Simulation summary

compound, space group, method, ΔE(VB1–VB2) [eV]
cesium copper mercury selenide CsCuHgSe2, Cmme, r2SCAN+rVV10, 0.13
Pb8Cd(BO3)6, R-3, DFT-r2SCAN, 0.01